Simulation summary

DFT (PBE) gives Li2WO4 [Fddd] a volumetric mass density of 3.86 g/cm3, an energy relative to the most stable decomposition products of 2 meV/atom and a cohesion energy of 5.71 eV atom⁻¹.